Simulation summary

DFT-PBEsol run on NiPtFe2 (space group Cmmm), (010)-plane biaxial strain: +3%, cell clamped out of plane finished: magnetic moment = 1.64 μ_B/atom
PBE+U run on CoMgSrF6 (space group P-31c) finished: magnetic moment = 0.33 μ_B/atom
DFT-PBEsol run on CoTiGe (space group P-62m), (0001)-plane biaxial strain: +0.8% finished: magnetic moment = 0.09 μ_B/atom
DFT-PBEsol run on Cr2BiTlO6 (space group Pmm2), keeping the TlBiMo2O6 lattice finished: magnetic moment = 0.40 μ_B/atom
DFT-PBE run on cubic VSrO3 (space group Pm-3m), (111)-plane biaxial strain: -0.5% finished: magnetic moment = 0.00 μ_B/atom
DFT-r2SCAN run on PdPtFe2 (space group P4/mmm), FM ordering finished: magnetic moment = 1.82 μ_B/atom
DFT-r2SCAN run on CsCl-type cobalt monosilicide (space group Pm-3m) finished: magnetic moment = 0.47 μ_B/atom
DFT-r2SCAN run on La2RuAlO6 (space group R-3), -1.5% uniaxial strain along [0001], other dimensions held finished: magnetic moment = 0.10 μ_B/atom
DFT-r2SCAN run on ordered MnS0.5Se0.5 (space group R-3m) finished: magnetic moment = 0.00 μ_B/atom
DFT-PBEsol run on Ru6Ge2Si (space group P-6), keeping the Pd6Ge2Si lattice finished: magnetic moment = 0.16 μ_B/atom
DFT-PBEsol run on Fe2Co3Ni3 (space group P-4m2) finished: magnetic moment = 1.48 μ_B/atom
DFT (LDA) run on Ni3Fe (space group Fm-3m) finished: magnetic moment = 1.08 μ_B/atom; vs measured: Fe0.25Ni0.75 (Pm-3m): saturation moment per atom 1.22 μB (single crystal, 300 K, atomically ordered, volume magnetization)
DFT-HSE06 run on CrBr3, sheet, +1% biaxial strain in its plane finished: magnetic moment = 0.75 μ_B/atom
PBE+U run on Na3Tl2CoO4 (space group Pmn21) finished: magnetic moment = 0.40 μ_B/atom
PBE+U run on SrCr4O7 (space group C2/c) finished: magnetic moment = 1.00 μ_B/atom
rSCAN run on CoCu3 (space group Pmm2) finished: magnetic moment = 0.46 μ_B/atom